First-principles data

crystal & symmetry & theory & result \\
\hline
Ba8AgAs5 & I-4 & r²SCAN+rVV10 & mean net atomic charge of Ba from Bader analysis 1.25 e; mean net atomic charge of Ag from Bader analysis -0.85 e; mean net atomic charge of As from Bader analysis -1.84 e \\
C$_{8}$H$_{8}$Ag$_{2}$N$_{6}$O$_{7}$S & Cc, #9 & r²SCAN+rVV10 & mean net atomic charge of Ag from Bader analysis 0.68 e; mean net atomic charge of C from Bader analysis 0.55 e; mean net atomic charge of O from Bader analysis -0.66 e; mean net atomic charge of N from Bader analysis -0.56 e; mean net atomic charge of H from Bader analysis 0.25 e; mean net atomic charge of S from Bader analysis 0.24 e \\
TiPd14Sn & P4/mmm & r2SCAN meta-GGA & mean net atomic charge of Ti from Bader analysis 1.61 e; mean net atomic charge of Pd from Bader analysis -0.18 e; mean net atomic charge of Sn from Bader analysis 0.94 e \\
Sn$_{2}$Fe$_{2}$La$_{2}$C & C2/m, #12 & r2SCAN meta-GGA & mean net atomic charge of La from Bader analysis 1.53 e; mean net atomic charge of Fe from Bader analysis 0.09 e; mean net atomic charge of Sn from Bader analysis -0.89 e; mean net atomic charge of C from Bader analysis -1.47 e \\
TlNa$_{3}$O$_{2}$ & Pnma, #62 & r2SCAN meta-GGA & mean net atomic charge of Na from Bader analysis 0.84 e; mean net atomic charge of Tl from Bader analysis 0.34 e; mean net atomic charge of O from Bader analysis -1.42 e \\
Sn$_{2}$UNa$_{3}$S$_{6}$ & C2/m, #12 & r2SCAN meta-GGA & mean net atomic charge of Na from Bader analysis 0.87 e; mean net atomic charge of U from Bader analysis 2.15 e; mean net atomic charge of Sn from Bader analysis 1.11 e; mean net atomic charge of S from Bader analysis -1.16 e \\
Ca2YAu & P4mm & r2SCAN meta-GGA & mean net atomic charge of Ca from Bader analysis 1.02 e; mean net atomic charge of Y from Bader analysis 0.21 e; mean net atomic charge of Au from Bader analysis -2.25 e \\
WErB$_{4}$ & Pbam, #55 & r2SCAN meta-GGA & mean net atomic charge of Er from Bader analysis 1.70 e; mean net atomic charge of W from Bader analysis 0.79 e; mean net atomic charge of B from Bader analysis -0.62 e \\
Pb15TiO17 & Pmm2 & r²SCAN+rVV10 & mean net atomic charge of Pb from Bader analysis 1.24 e; mean net atomic charge of Ti from Bader analysis 2.26 e; mean net atomic charge of O from Bader analysis -1.23 e \\
C12H19NO3 & P1 & r²SCAN+rVV10 & mean net atomic charge of C from Bader analysis 0.21 e; mean net atomic charge of H from Bader analysis 0.13 e; mean net atomic charge of O from Bader analysis -1.25 e; mean net atomic charge of N from Bader analysis -1.15 e \\
CaPdZn2Ge & Imm2 & r2SCAN meta-GGA & mean net atomic charge of Ca from Bader analysis 1.42 e; mean net atomic charge of Pd from Bader analysis -0.74 e; mean net atomic charge of Zn from Bader analysis -0.06 e; mean net atomic charge of Ge from Bader analysis -0.56 e \\
Bi$_{2}$PtSr & Cmmm, #65 & r²SCAN+rVV10 & mean net atomic charge of Sr from Bader analysis 1.40 e; mean net atomic charge of Pt from Bader analysis -1.03 e; mean net atomic charge of Bi from Bader analysis -0.18 e \\